O vacancy in the interfacial region of orthorhombic Hf0.5Zr0.5O2(100) on amorphous Al2O3, 5.9 Å into the orthorhombic Hf0.5Zr0.5O2 from interface 1, at a site bonded to 1 Hf + 2 Zr
functional: TASK
remark: one site in one model; shallow levels aren't counted; the defect moves or rebonds away from this site
lowest-energy charge state with the Fermi level at the valence-band maximum of orthorhombic Hf0.5Zr0.5O2: 2 e
stable charge state with the Fermi level at the CBM of orthorhombic Hf0.5Zr0.5O2: -2 e

hydrogen interstitial near the interface between orthorhombic Hf0.5Zr0.5O2(100) and amorphous SiO2, 2.3 Å into the orthorhombic Hf0.5Zr0.5O2 from interface 1, bonded to 1 O at charge +1, bonded to 1 Si at charge -1
functional: TASK
remark: one site in one model; shallow levels aren't counted; its depth differs with its charge
lowest-energy charge state with the Fermi level at the valence-band maximum of orthorhombic Hf0.5Zr0.5O2: 1 e
stable charge state with the Fermi level at the CBM of orthorhombic Hf0.5Zr0.5O2: -1 e